Computed values

We ran r2SCAN meta-GGA on an O atom (bonded to 2 In and 1 Ga; 3.14 Å from the defect) at interstitial H (charge -1; as a hydroxyl; nearest metals Zn at 2.5 Å, In at 2.9 Å, Ga at 3.3 Å, Ga at 3.4 Å and Zn at 3.6 Å) in InGaZnO4 in a low-density amorphous state at 4.75 g/cm³ (remark: such values missed their lab check; a learned potential made the glass; it may ionize in a larger cell; metals trap two of the electrons, and in HSE06 such forms are almost never as stable as charge +1) and found that its quadrupole coupling C_Q of ¹⁷O is 4.83 MHz and its field-gradient asymmetry η is 0.15.